When CdAgPO4 (space group I-4, no. 82) is calculated with MACE-MPA-0 (machine-learned potential), the bulk elastic modulus is 52 GPa.

We ran GGA-PBEsol on Sn4Se7S (space group R3m, no. 160) and found that its bulk elastic modulus is 35 GPa.

When IrAuSn4 (space group P4/mmm, no. 123) is calculated with PET-OMat-S (machine-learned potential), the bulk elastic modulus is 78 GPa.

When CrMo2Os6Si3 (space group Immm) is calculated with GGA-PBEsol, the bulk elastic modulus is 312 GPa.

When LaScRhSi2 (space group I-4m2, no. 119) is calculated with PET-MAD-S 1.6 (machine-learned potential), the bulk elastic modulus is 93 GPa.

When RbLiPdF6 (space group P312, no. 149) is calculated with GGA-PBEsol, the bulk elastic modulus is 27 GPa.

We ran MACE-MPA-0 (machine-learned potential) on CdHg2ZnTeS3 (space group Cm, no. 8) and found that its bulk elastic modulus is 44 GPa.

When Mo6PtRh (space group Pm-3) is calculated with GGA-PBEsol, the bulk elastic modulus is 288 GPa.

When Ti4ZnC2Sb (space group P-6m2) is calculated with PET-OMat-S (machine-learned potential), the bulk elastic modulus is 117 GPa.

We ran PET-OMat-S (machine-learned potential) on MgPdAu6 (space group I4/mmm) and found that its bulk elastic modulus is 124 GPa.

When KHI2 (space group C2/c, no. 15) is calculated with rVV10, the bulk elastic modulus is 11 GPa.

When La2AlGaO6 (space group R-3) is calculated with PET-OMat-S (machine-learned potential) (remark: doubtful: the cell is unstable against strain in DFT), the bulk elastic modulus is 171 GPa.

When ScAt3 (space group Cmcm) is calculated with PET-MAD-S 1.6+D3(BJ) (machine-learned potential) (remark: doubtful: it relaxed to a cell whose proportions differ from the given one's by over 8%), the bulk elastic modulus is 22 GPa.

We ran r²SCAN on CdO (space group Fm-3m) and found that its bulk elastic modulus is 150 GPa. In the lab, CdO (Fm-3m) shows a bulk modulus of 140 GPa.

We ran MACE-MPA-0 (machine-learned potential) on LaLuScCd3 (space group I4/mmm) and found that its bulk elastic modulus is 55 GPa.

We ran PET-OMAD-S+D3(BJ) (machine-learned potential) on As2SSe2 (space group R-3m, no. 166) and found that its bulk elastic modulus is 56 GPa.

When CsAlBiH (space group P3m1) is calculated with PET-MAD-S 1.6 (machine-learned potential), the bulk elastic modulus is 25 GPa.

We ran MACE-MPA-0 (machine-learned potential) on PbGe9 (space group Cm, no. 8) and found that its bulk elastic modulus is 61 GPa.

When Sn2ZnN (space group C2/m, no. 12) is calculated with r²SCAN, the bulk elastic modulus is 71 GPa.

We ran SevenNet-0 (machine-learned potential) on Mn2CoSn3 (space group Cmmm, no. 65) and found that its bulk elastic modulus is 89 GPa.

When Al4C2SSe (space group I-4) is calculated with PET-OMat-S (machine-learned potential), the bulk elastic modulus is 106 GPa.

When CdHg3SSe2Te (space group Cm, no. 8) is calculated with GGA-PBEsol, the bulk elastic modulus is 51 GPa.

We ran GGA-PBEsol on GaAl5N6 (space group P31m, no. 157) and found that its bulk elastic modulus is 200 GPa.

When AuAg3In2 (space group Pm, no. 6) is calculated with GGA-PBEsol, the bulk elastic modulus is 97 GPa.